Simulation summary

## Zr3SiO8 in Cmmm, Nb substituting for Zr (site 2 of 2), 1 in 6
mBJ results
total spin moment per cell: 1 μB
maximum local spin moment: 0.902 μB

## smithsonite (zinc carbonate) in R3̄c, neutral missing zinc atom (v_Zn), 40 atoms per supercell
DFT-PBE results
total spin moment per cell: 1.908 μB
maximum local spin moment: 0.074 μB

## AlInN₆Sc₄ in C2, silicon on the nitrogen site (Si_N) (site 1 of 3), 1 out of 24
DFT-PBE results
total spin moment per cell: 0.999 μB
maximum local spin moment: 0.174 μB

## Na2TaNbO6 in R3, Zr substituting for Ta, 1 in 4
DFT-PBEsol results
total spin moment per cell: 0.999 μB
maximum local spin moment: 0.084 μB

## MgIn₂Se₄ (magnesium indium selenide) in R3̄m, silver on the magnesium site (Ag_Mg), 1 out of 4
rev-vdW-DF2 results
remark: doubtful: the moment doesn't fit the electron count, so bands are partly filled on this k-mesh
total spin moment per cell: 0.705 μB
maximum local spin moment: 0.114 μB

## α-quartz GeO2 in P3121, neutral Ge vacancy, 27-atom cell
DFT-PBE results
total spin moment per cell: 4 μB
maximum local spin moment: 0.614 μB

## Na2MoO4 in I41/amd, Mn substituting for Na, 1 in 8
DFT-PBEsol results
total spin moment per cell: 4 μB
maximum local spin moment: 3.821 μB

## 15R-zinc sulphide, gallium on the zinc site (Ga_Zn) (site 3 of 5), 5% Ga substitution
DFT-PBEsol results
remark: doubtful: the moment doesn't fit the electron count, so bands are partly filled on this k-mesh
total spin moment per cell: 0.703 μB
maximum local spin moment: 0.189 μB

## PbSb2O3S3 in Cm, neutral Sb vacancy, 27-atom cell
DFT (r2SCAN) results
total spin moment per cell: 1 μB
maximum local spin moment: 0.224 μB

## Bi₂MnTe₄ in R3̄m, neutral missing manganese atom (v_Mn), 28 atoms per supercell
PBE+D3(BJ) results
remark: doubtful: the moment doesn't fit the electron count, so bands are partly filled on this k-mesh
total spin moment per cell: 13.22 μB
maximum local spin moment: 3.857 μB

## ordered In₀.₇₅Al₀.₂₅N in P3m1, carbon on the nitrogen site (C_N) (site 3 of 4), 25% C substitution
RPBE+D3 results
remark: doubtful
total spin moment per cell: 0.210 μB
maximum local spin moment: 0.063 μB

## ordered Cd₀.₆Hg₀.₄S in R3m, neutral missing cadmium atom (v_Cd) (site 3 of 3), 30 atoms per supercell
DFT (r2SCAN) results
remark: doubtful: the moment doesn't fit the electron count, so bands are partly filled on this k-mesh
total spin moment per cell: 0.721 μB
maximum local spin moment: 0.127 μB

## Sc2Sn2O7 in Fd-3m, neutral Sc vacancy, 44-atom cell
DFT-PBEsol results
remark: doubtful: the moment doesn't fit the electron count, so bands are partly filled on this k-mesh
total spin moment per cell: 2.752 μB
maximum local spin moment: 0.191 μB

## ordered CsCl₀.₇₅Br₀.₂₅ in Pmmm, selenium on the bromine site (Se_Br), 1 out of 4
DFT (LDA) results
total spin moment per cell: 1.001 μB

## ordered AlP₀.₅As₀.₅ in R3m, germanium on the aluminum site (Ge_Al) (next to 1 As and 3 P), biaxially strained by -1.2% in the (0001) plane ({111} in cubic notation), substituted fraction 1/14
DFT-PBEsol results
remark: doubtful
total spin moment per cell: 0.393 μB
maximum local spin moment: 0.050 μB

## ordered Ge₁.₅Si₁.₅N₄ in Pm, neutral missing germanium atom (v_Ge) (site 2 of 3), 42 atoms per supercell
PBE+D3 results
total spin moment per cell: 4.001 μB
maximum local spin moment: 0.723 μB